Formula	Space group	Method	Shear modulus (Hill average) [GPa]	Young's modulus (Hill average) [GPa]	Elastic constant C11 [GPa]	Elastic constant C12 [GPa]	Elastic constant C13 [GPa]	Elastic constant C33 [GPa]
TlAlTe2	I4/mcm	PET-OMAD-S (machine-learned potential)	15.82	39.53	40.39	15.88	15.82	65.54
Ti2HfCN2	P3m1	PET-OMat-S (machine-learned potential)	163.4	403.1	465.4	141.5	150.6	451.6